Simulation summary

When ligand exchange in water ([Sn(C₂H₃O₂)(H₂O)₃]⁺ + C₂H₃O₂⁻ ⇄ [Sn(C₂H₃O₂)₂(H₂O)₂] + H₂O) (ligand, in any protonation state: acetate) is calculated with PBE0-D3(BJ)/SMD//B3LYP-D4 with 12 explicit outer waters (remark: the same calculation in ωB97M-V/SMD missed its lab check; the method's mean absolute error on like measurements is 3.3 log units), the log10 of the complex formation constant at 25 °C is 2.5.

When one HF molecule in borosilicate glass with four B to 15 Si (modelled as Si30B8O72) (at one cell's bottleneck, in a ring of 8 Si and 8 O atoms, centred 2.22 Å from the nearest atom of the undisturbed glass, closest contact H to O 1.70 Å, at the transition state) is calculated with r²SCAN+rVV10 (remark: the glass is a bond-switching model), the harmonic vibrational frequency of the guest's highest mode with the glass atoms frozen is 3590 cm^-1, the 2nd largest harmonic wavenumber of the guest species with the host immobilized is 780 cm^-1, the 3rd highest harmonic vibrational wavenumber of the guest in the rigid glass is 630 cm^-1, the 4th highest harmonic frequency of the guest (host atoms fixed) is 260 cm^-1 and the 5th highest harmonic frequency of the guest (host atoms fixed) is 150 cm^-1.

When the complex formed by a C substitutional and a C substitutional in diamond-cubic Ge (Fd-3m, cubic) (spin-polarized, total moment 1 μB at charge state -1 and 0 μB at charge state -2) is calculated with DD-r²SCAN + one-dimensional multiphonon theory with HSE06 coupling (remark: the spin is unsure; the pair isn't bound at some charges; such values missed their lab check badly, and real capture can be far faster), the direct multiphonon electron capture cross-section at room temperature, charge state -1 is 6.9e-16 cm².

When the complex formed by a substitutional Mg impurity at the Ti site and H at an interstitial site in tetragonal SrTiO₃ (I4/mcm, tetragonal) (charge 0, spin 1/2, about C1 symmetry, nucleus: H with 1 O at 0.97 Å, 1 Mg at 2.00 Å and 2 Sr at 2.43 to 2.44 Å, part of the defect, 2.69 Å from the atom with the most spin) is calculated with r²SCAN on HSE06 geometries (remark: this charge is never the stable one; some of the distortion may be the host's own), the isotropic hyperfine constant a of the ¹H nucleus is 0.14 MHz, the ¹H dipolar hyperfine coupling T (A∥ = a_iso + 2T) is 2.26 MHz and the integrated spin magnetization in the atom's Voronoi volume is -0.001 electrons.

We ran HSE06 on a substitutional Au impurity at the In site in bixbyite In₂O₃ (Ia-3, cubic) (In site with 6 O ligands, mean bond length 2.18 Å, net spin moment 1 μB when the charge is +1 and 0 μB when it is 0, metastable geometry at charge 0) (remark: one charge is never the lowest (negative U)) and found that its generalised configuration coordinate offset ΔQ between the +1 and 0 charge states is 2.89 amu^½ Å and its maximum atomic displacement between charge states +1 and 0 is 0.36 Å.

When InAs (F-43m, cubic) (shear plane (111), shear direction [11-2], isotropic tension held at 2 GPa, remaining stresses relaxed, with the hydrostatically expanded crystal as the stress and strain reference) is calculated with r2SCAN, the lowest phonon frequency at 35% shear strain (small-supercell wavevectors, translational modes excluded, negative if imaginary) is 1.08 THz.

We ran HSE06 on the complex formed by a substitutional N impurity at the O site and a Zn monovacancy in InGaZnO₄ (P2/m, monoclinic) (ordered-cation model, O site with local environment Ga×2, Zn×2, mean 1.99 Å, N↑ − N↓ equivalent to 2 μB at q = +1 and 1 μB at q = 0) (remark: one charge is never the lowest (negative U); from an extrapolated curve; such values missed their lab check) and found that its lattice relaxation energy in charge state 0, starting from the relaxed structure of charge state +1 is 1.42 eV and its HR factor, q = 0, starting at the q = +1 geometry is 37.

We ran r²SCAN-D4/SMD//B3LYP-D4 on the cleavage of the Si–Si bond in the Si cluster model Si(SiH₃)F₂-SiH₃ by aqueous HF₂⁻ (no further explicit solvent waters, etchant at 1 M, associative pathway) (remark: this method missed its lab check; with so few waters the separated reactants lie too high, so the etchant seems too reactive) and found that its relative Gibbs energy of the pre-reactive complex (25 °C, separated reactants as zero) is 17.8 kJ mol⁻¹, its Gibbs free energy of the intermediate (adduct) relative to the separated reactants at 25 °C is -15.1 kJ mol⁻¹, its ΔG(TS2) vs. separated reactants (Si-Si breaks, H transfer, 25 °C) is 39.2 kJ mol⁻¹ and its relative free energy of the product complex (PC) at 25 °C, with the sum of the isolated reactants set to zero is -154.0 kJ mol⁻¹.